First-principles data

formula, space group, case, theory, lowest optical phonon at the zone centre (negative if imaginary) [cm⁻¹]
ScTeCl, -, "isolated sheet, +3.6% in-plane uniaxial strain perpendicular to the shortest lattice vector", LDA, 26.14
AlIn3Sc2N6, "Cm, no. 8", -, MACE-MPA-0 (machine-learned potential), 88.21
zinc-blende GaP, F-43m, -1% biaxial strain in the (110) plane, LDA, 371.6
Ge3S4Se2, "P-3m1, no. 164", -, PBE+D3(BJ), 23.22